Computed values

Within r²SCAN, Th<sub>2</sub>SrPN<sub>5</sub> [I4/mcm] is found to have a volume of 14.2 Å³/atom.
Within GGA-PBE, BeGeN2 [I-42d] is found to have an energy of formation of -0.59 eV/atom.
V<sub>3</sub>GaNiSe<sub>8</sub> [R3m] was studied in r²SCAN, where its density equals 5.61 g/cm³, its energy above competing phases equals 5 meV/atom and its cohesive energy equals 4.00 eV/atom.
Within HSEsol, stannite-type CdCu<sub>2</sub>GeTe<sub>4</sub> is found to have a volume of 27.8 Å³/atom.
MnRb<sub>2</sub>GeCl<sub>6</sub> [Fm-3m] was studied in r²SCAN, where its energy of formation equals -1.68 eV/atom.
Within r2SCANh, SrSiAs<sub>2</sub> [I-42d] is found to have a computed band gap of 1.61 eV.
Within r2SCAN+rVV10, WCuCl<sub>6</sub> [R3] is found to have a volume of 23.3 Å³/atom.
Al(SO4)(OH) [C2/c] was studied in GGA-PBE, where its volume equals 10.3 Å³/atom.
CsAuSe2 [P4/mbm] was studied in HSE, where its computed least direct gap equals 2.15 eV, its density equals 6.05 g/cm³ and its energy above competing phases equals 4 meV/atom.
Within r2SCAN+rVV10, Bi<sub>2</sub>Eu<sub>2</sub>S<sub>5</sub> [P-3m1] is found to have a density of 6.30 g/cm³, a cohesive energy of 4.13 eV/atom and a states at Fermi level of 0.19 per eV per atom.
AlO(OH)·H<sub>2</sub>O [Pc] was studied in r2SCAN+rVV10, where its energy of formation equals -1.87 eV/atom. Experiment gives Al(OH)3 (amorphous) a formation enthalpy of -304.2 kcal/mol (298 K).
NbPtB [Cmcm] was studied in r²SCAN, where its computed band gap equals 0.00 eV.